First-principles data

DFT (LDA) run on Pt₂NiAl₃ [I4̄2d, no. 122] (remark: doubtful: it includes the strain energy of another functional's geometry) finished: energy relative to the P-4m2 order = 6.991 meV/atom
DFT-r2SCAN run on BAlPSb [Pmm2] (remark: doubtful) finished: energy relative to the P-4m2 order = 36.31 meV/atom
DFT-HSE06 run on Rb₂CaMgSb₂ [Ima2, no. 46] finished: energy relative to the P-4m2 order = 3.365 meV/atom
DFT-PBEsol run on ordered In₀.₇₅Ga₀.₂₅Sb [I2₁2₁2₁, no. 24] finished: energy relative to the P-4m2 order = -4.229 meV/atom